free pair of neutral beryllium and platinum atoms, most stable electronic state found, E = 0 for the dissociated atoms by scalar-relativistic r²SCAN (remark: not checked against measurements; lacks spin-orbit coupling, which matters here) => interaction energy (1.3 Å apart) 4.741 eV, interaction energy (1.4 Å apart) 1.007 eV, interaction energy (1.5 Å apart) -1.305 eV, interaction energy (1.6 Å apart) -2.674 eV
free pair of neutral lithium and cesium atoms, most stable electronic state found, E = 0 for the dissociated atoms by scalar-relativistic LDA (remark: not checked against measurements) => interaction energy (0.35 Å apart) 959.6 eV, interaction energy (0.4 Å apart) 697.4 eV, interaction energy (0.45 Å apart) 522.6 eV, interaction energy (0.5 Å apart) 399.7 eV, interaction energy (0.6 Å apart) 241.9 eV, interaction energy (0.7 Å apart) 151.2 eV
an isolated pair of neutral Be and Ar atoms, lowest electronic state found, relative to the separate atoms by scalar-relativistic r²SCAN (remark: not checked against measurements) => interaction energy (1.3 Å apart) 8.654 eV, interaction energy (1.4 Å apart) 5.991 eV, interaction energy (1.5 Å apart) 4.283 eV, interaction energy (1.6 Å apart) 3.170 eV, interaction energy (1.8 Å apart) 1.908 eV, interaction energy (2 Å apart) 1.243 eV
an isolated pair of neutral Te and Ta atoms, lowest electronic state found, relative to the separate atoms by scalar-relativistic PBE0 (remark: not checked against measurements) => interaction energy (0.9 Å apart) 458.7 eV, interaction energy (1 Å apart) 293.1 eV
isolated system of two neutral tin atoms, most stable electronic state found, E = 0 for the dissociated atoms by scalar-relativistic LDA (remark: not checked against measurements) => interaction energy (0.35 Å apart) 9257.1 eV, interaction energy (0.4 Å apart) 6439.3 eV, interaction energy (0.45 Å apart) 4679.5 eV, interaction energy (0.5 Å apart) 3479.3 eV, interaction energy (0.6 Å apart) 1973.5 eV, interaction energy (0.7 Å apart) 1143.4 eV
free pair of neutral sulfur and lead atoms, most stable electronic state found, E = 0 for the dissociated atoms by scalar-relativistic LDA (remark: not checked against measurements) => interaction energy (0.3 Å apart) 7699.4 eV, interaction energy (0.35 Å apart) 5200.5 eV, interaction energy (0.4 Å apart) 3622.7 eV, interaction energy (0.45 Å apart) 2580.8 eV, interaction energy (0.5 Å apart) 1882.8 eV, interaction energy (0.6 Å apart) 1069.7 eV
free pair of neutral helium and calcium atoms, most stable electronic state found, E = 0 for the dissociated atoms by scalar-relativistic MP2 (remark: not checked against measurements) => interaction energy (0.05 Å apart) 8188.6 eV, interaction energy (0.07 Å apart) 5229.8 eV, interaction energy (0.1 Å apart) 3121.4 eV, interaction energy (0.125 Å apart) 2210.4 eV, interaction energy (0.15 Å apart) 1649.8 eV, interaction energy (0.2 Å apart) 1019.9 eV
free pair of neutral vanadium and iridium atoms, most stable electronic state found, E = 0 for the dissociated atoms by scalar-relativistic MP2 (remark: not checked against measurements; lacks spin-orbit coupling, which matters here; far from CCSD(T), as second order isn't enough) => interaction energy (1.3 Å apart) 20.50 eV, interaction energy (1.4 Å apart) 7.853 eV, interaction energy (1.5 Å apart) 0.392 eV, interaction energy (1.6 Å apart) -2.999 eV
free pair of neutral gallium and thallium atoms, most stable electronic state found, E = 0 for the dissociated atoms by scalar-relativistic MP2 (remark: not checked against measurements) => interaction energy (0.8 Å apart) 539.7 eV, interaction energy (0.9 Å apart) 336.1 eV, interaction energy (1 Å apart) 212.0 eV
free pair of neutral sulfur and yttrium atoms, most stable electronic state found, E = 0 for the dissociated atoms by scalar-relativistic Hartree-Fock (remark: not checked against measurements) => interaction energy (0.2 Å apart) 11404.5 eV, interaction energy (0.25 Å apart) 6984.6 eV, interaction energy (0.3 Å apart) 4560.6 eV, interaction energy (0.35 Å apart) 3156.5 eV, interaction energy (0.4 Å apart) 2284.4 eV, interaction energy (0.45 Å apart) 1662.0 eV
free pair of neutral oxygen and lanthanum atoms, most stable electronic state found, E = 0 for the dissociated atoms by scalar-relativistic PBE0 (remark: not checked against measurements; the basis may hold a barely bound electron too tightly) => interaction energy (0.35 Å apart) 2288.2 eV
an isolated pair of neutral H and Co atoms, lowest electronic state found, relative to the separate atoms by scalar-relativistic LDA (remark: not checked against measurements) => interaction energy (0.25 Å apart) 394.6 eV, interaction energy (0.3 Å apart) 256.5 eV, interaction energy (0.35 Å apart) 171.2 eV, interaction energy (0.4 Å apart) 117.0 eV, interaction energy (0.45 Å apart) 81.67 eV, interaction energy (0.5 Å apart) 58.08 eV